DFT results

Formula; Symmetry; System; Method; Bulk modulus B0 [GPa]
LuRu2CP; Cmcm; -; r²SCAN; 210
BCr5Si3; P6_3/mcm; NM calculation; PBE; 228
CFe8Ga2; Cmmm; -; r²SCAN; 154
AlBa2O6Sb; Fm-3m; -; r²SCAN; 166
cementite-type CCr3; -; -; r²SCAN; 194
Al2As4Cs2Hf; P4_2/mcm; -; r²SCAN+rVV10; 33
In3Rb2; I4/mmm; -; r²SCAN; 19
Cu2Ni3Y; P6/mmm; -; r²SCAN; 152
B2Ni2TiW; Pmn2_1; -; r²SCAN; 286
potassium tetrabromomercurate; P2_1; -; r²SCAN+rVV10; 13
Ti2TcRu; Fm-3m; -; r²SCAN; 222
LaMgAg; P-62m; -; r²SCAN; 50